First-principles data

Within rev-vdW-DF2, CH3CH2O adsorbed on O-precovered Mo(110) with 10.7 O atoms per nm² (supercell area of 1.12 nm²) (remark: the layer has a lower arrangement that the search missed) is found to have a shortest bond from adsorbate O to surface Mo of 2.11 Å, a C-H bond length within the adsorbate of 1.10 Å, a C-C bond length within the adsorbate of 1.51 Å and a C-O bond length within the adsorbate of 1.48 Å.